Computed values

The etch step (*Si)3Si(CH3) + H2O(g) → (*Si)2Si(CH3)(OH) + *SiH (H2O breaking the Si-Si back bond) on Si(111):CH3 (one CH3 bound to each first-layer Si) (1.15 nm² cell) was studied in transition-state theory on rev-vdW-DF2//r2SCAN+rVV10 (remark: r2SCAN+rVV10 missed its lab check on barriers), where its log10 of the rate of crossing the barrier in s⁻¹ (from the gas at 1 Torr, per free site, 25 °C) equals -40.4, its log10 of the rate of crossing the barrier in s⁻¹ (from the gas at 1 Torr, per free site, 250 °C) equals -22.3, its log10 of the rate of crossing the barrier in s⁻¹ (from the gas at 1 Torr, per free site, 600 °C) equals -12.5 and its log10 of the rate constant of crossing the barrier in s⁻¹ (from the adsorbed state, 25 °C) equals -33.8. Within transition-state theory on ωB97M-V//r2SCAN+rVV10 with a CCSD(T) cluster correction, the etch step (*O)2Si(OH)2 + FNO(g) → (*O)2SiF(OH) + OH(NO)(g) (FNO replacing OH) on α-quartz SiO2(0001) with 9.7 OH per nm², all in geminal Si(OH)2 pairs (1.44 nm² cell) (remark: r2SCAN+rVV10 missed its lab check on barriers; a lower path may exist) is found to have a log10 of the rate of crossing the barrier in s⁻¹ (from the gas at 1 Torr, per free site, 25 °C) of -7.5, a log10 of the rate of crossing the barrier in s⁻¹ (from the gas at 1 Torr, per free site, 250 °C) of -4.1, a log10 of the rate of crossing the barrier in s⁻¹ (from the gas at 1 Torr, per free site, 600 °C) of -2.1, a log10 of the rate constant of crossing the barrier in s⁻¹ (from the adsorbed state, 25 °C) of -1.4, a log10 of the rate constant of crossing the barrier in s⁻¹ (from the adsorbed state, 250 °C) of 3.7 and a log10 of the rate constant of crossing the barrier in s⁻¹ (from the adsorbed state, 600 °C) of 6.4.